At the r2SCAN level, tetragonal ordered CuGa0.5Al0.5Se2 in I-42m shows a shear modulus G of 31.3 GPa, a Young's modulus (Y) of 81.9 GPa, a ν of 0.31, a ρ_calc of 5.17 g/cm3, a hydrostatic bulk modulus of 71.6 GPa and a Ranganathan–Ostoja-Starzewski anisotropy index of 0.81.